Relaxed structures from a DFT study of Mg on C's site next to Mg on C's site in C (Fd-3m)

They can include metastable forms and reference structures, such as a clean host or a free molecule. Learned potentials proposed many of the starting structures, and made any amorphous part.

A periodic cell (C254Mg2, charge -2), relaxed in DD-r2SCAN (17.3% exact exchange):
256
Lattice="-7.0916 7.0916 7.0916 7.0916 -7.0916 7.0916 7.0916 7.0916 -7.0916" pbc="T T T"
C 6.203 6.2 -6.199
C 7.094 5.316 -5.316
C 5.317 7.092 -5.316
C 6.206 4.43 -4.431
C 4.433 6.206 -4.431
C 5.32 5.318 -3.548
C 3.552 7.099 -3.545
C 2.667 2.666 -2.66
C 4.434 4.428 -2.667
C 7.968 4.435 -2.656
C 2.671 6.217 -2.664
C 6.203 6.206 -2.663
C 4.434 7.981 -2.661
C 2.66 9.75 -2.658
C 9.712 2.688 -2.625
C 3.548 1.774 -1.773
C 7.083 1.772 -1.771
C 5.318 3.539 -1.781
C 1.792 3.566 -1.771
C 3.552 5.315 -1.785
C 7.087 5.316 -1.779
C 5.319 7.089 -1.78
C 3.546 8.865 -1.773
C 1.774 10.635 -1.77
C 10.567 1.765 -1.732
C 8.83 3.544 -1.746
C 2.665 0.888 -0.881
C 6.2 0.887 -0.887
C 4.432 2.657 -0.887
C 7.954 2.66 -0.869
C 2.668 4.437 -0.887
C 6.2 4.419 -0.898
C 0.887 6.215 -0.885
C 4.43 6.188 -0.909
C 2.656 7.975 -0.895
C 9.706 0.892 -0.849
C 0.926 2.687 -0.845
C -0.001 -0.001 0.007
C 3.547 -0.003 0.003
C 7.084 0.003 0.002
C 10.616 -0.002 0.02
C 1.791 1.779 0.019
C 5.315 1.771 0.001
C 8.837 1.772 0.024
C 3.548 3.544 0.001
C 7.078 3.538 0.003
C 0.001 3.566 0.02
C 1.772 5.319 0
C 5.318 5.295 -0.027
C 3.547 7.064 -0.034
C 1.759 8.868 -0.012
C 0.002 10.635 0.003
C 6.198 6.167 0.843
C 4.403 7.944 0.849
C 6.207 -0.878 0.884
C 9.745 -0.886 0.896
C 0.891 0.888 0.893
C 4.432 0.885 0.889
C 7.965 0.891 0.899
C 11.516 0.887 0.895
C -0.888 2.666 0.895
C 2.668 2.658 0.896
C 6.197 2.657 0.89
C 9.745 2.659 0.892
C 0.885 4.437 0.896
C 4.431 4.426 0.882
C 7.976 4.423 0.882
C -0.892 6.217 0.899
C 2.652 6.197 0.88
C 0.877 7.975 0.884
C 2.662 9.718 0.89
C -0.886 9.75 0.889
C 0.894 11.517 0.894
C 5.325 7.051 1.703
C 3.453 8.736 1.681
C 10.638 -1.774 1.777
C 7.118 -1.739 1.775
C 1.774 -0.003 1.776
C 5.317 0 1.774
C 8.867 0.012 1.781
C -0.001 1.774 1.776
C 3.549 1.771 1.777
C 7.083 1.772 1.78
C 10.635 1.776 1.778
C -1.777 3.547 1.778
C 1.772 3.544 1.777
C 5.314 3.54 1.771
C 8.864 3.542 1.774
C -0.013 5.315 1.781
C 3.541 5.313 1.769
C 7.093 5.299 1.753
C -1.773 7.099 1.78
C 1.738 7.064 1.775
C -0.002 8.865 1.774
C -1.773 10.633 1.777
C 1.788 10.626 1.784
C 6.238 -2.622 2.631
C 2.62 7.944 2.631
C 2.662 -2.663 2.692
C 9.756 -2.655 2.659
C 0.879 -0.88 2.664
C 4.433 -0.889 2.661
C 7.995 -0.864 2.658
C -0.889 0.888 2.661
C 2.66 0.885 2.66
C 6.201 0.888 2.662
C 9.754 0.894 2.662
C -2.66 2.659 2.662
C 0.884 2.657 2.66
C 4.432 2.657 2.66
C 7.976 2.658 2.661
C -0.895 4.428 2.662
C 2.653 4.426 2.659
C 6.204 4.423 2.653
C -2.659 6.206 2.661
C 0.863 6.188 2.658
C 4.424 6.202 2.652
C -0.889 7.981 2.662
C 0.888 9.749 2.661
C -2.658 9.75 2.66
C 1.759 -1.761 3.543
C 5.317 -1.766 3.546
C 8.887 -1.746 3.547
C -0.005 0.003 3.543
C 3.546 0 3.546
C 7.093 0.007 3.547
C -1.774 1.773 3.546
C 1.773 1.771 3.543
C 5.317 1.773 3.546
C 8.864 1.776 3.548
C -3.543 3.541 3.547
C -0.009 3.539 3.546
C 3.543 3.54 3.542
C 7.09 3.543 3.545
C -1.777 5.318 3.548
C 1.745 5.295 3.547
C 5.307 5.304 3.535
C -3.544 7.092 3.545
C -0.008 7.089 3.547
C -1.774 8.865 3.546
C 1.765 8.865 3.546
C -3.541 10.639 3.542
C -0.002 10.636 3.546
C 7.131 -3.476 3.554
C 3.475 7.051 3.554
C 3.453 -3.454 3.675
C 8.015 -2.616 4.426
C 2.656 -0.878 4.435
C 6.204 -0.879 4.432
C 0.884 0.887 4.429
C 4.434 0.888 4.43
C 7.976 0.89 4.431
C -0.89 2.657 4.431
C 2.662 2.657 4.425
C 6.202 2.658 4.43
C -2.66 4.43 4.434
C 0.874 4.419 4.428
C 4.424 4.423 4.432
C 7.982 4.426 4.431
C -4.427 6.2 4.431
C -0.891 6.206 4.431
C 2.614 6.167 4.427
C 6.194 6.161 4.423
C -2.659 7.98 4.43
C 0.878 7.978 4.433
C -0.889 9.748 4.43
C 6.293 -4.206 4.521
C 4.403 -2.622 4.467
C 4.205 7.889 4.521
C 7.097 -1.753 5.325
C 3.547 -1.739 5.346
C 1.774 0.003 5.313
C 5.319 0.007 5.321
C 8.866 0.006 5.315
C 0.001 1.772 5.312
C 3.552 1.772 5.311
C 7.087 1.776 5.315
C -1.774 3.544 5.318
C 1.775 3.538 5.307
C 5.317 3.543 5.319
C -3.544 5.316 5.322
C -0.007 5.316 5.315
C 3.525 5.299 5.321
C 7.091 5.312 5.319
C -5.313 7.091 5.319
C -1.777 7.095 5.315
C 1.752 7.085 5.325
C 7.155 -5.223 5.384
C 5.325 -3.476 5.36
C 5.222 7.027 5.384
C 6.194 -6.195 6.249
C 4.424 -4.425 6.209
C 2.652 -2.653 6.214
C 6.198 -2.616 6.243
C 0.887 -0.888 6.196
C 4.43 -0.864 6.223
C -0.887 0.886 6.198
C 2.671 0.891 6.193
C 6.203 0.89 6.204
C -2.658 2.657 6.207
C 0.903 2.66 6.183
C 4.433 2.658 6.204
C 7.971 2.655 6.199
C -4.426 4.425 6.214
C -0.884 4.435 6.197
C 2.653 4.423 6.204
C 6.203 4.426 6.211
C -2.656 6.211 6.199
C 0.876 6.203 6.207
C 4.404 6.164 6.246
C 5.307 -5.308 7.106
C 3.541 -3.542 7.097
C 1.772 -1.773 7.092
C 5.318 -1.746 7.116
C 0.005 -0.006 7.072
C 3.552 0.012 7.095
C 7.087 0.006 7.094
C -1.774 1.773 7.085
C 1.796 1.772 7.065
C 5.32 1.776 7.092
C -3.536 3.534 7.107
C 0.026 3.544 7.058
C 3.546 3.542 7.092
C -5.315 5.314 7.096
C -1.777 5.331 7.079
C 1.772 5.319 7.092
C 5.312 5.3 7.111
C 0.923 0.892 7.934
C -0.853 2.688 7.94
C 4.431 -2.655 7.984
C 2.668 -0.886 7.973
C 4.434 0.894 7.982
C 2.664 2.659 7.973
C -2.628 4.429 7.982
C 0.894 4.438 7.972
C 4.432 4.422 7.988
C -4.426 6.196 7.985
C 1.792 -0.002 8.845
C 0.04 1.765 8.795
C -1.645 3.637 8.773
C 3.548 -1.774 8.866
C 3.55 1.776 8.863
C 1.777 3.55 8.861
C -3.536 5.303 8.876
C -0.799 0.797 9.524
C 0.926 -0.928 9.723
C 2.667 0.887 9.744
C 0.889 2.666 9.744
C 2.668 -2.669 9.752
Mg -2.371 2.369 10.041
C 0.064 -0.065 10.541
C 1.791 -1.792 10.632
C 1.786 1.784 10.627
Mg -1.15 1.149 11.261
C 0.929 0.896 11.514
C 0.885 -0.886 13.296
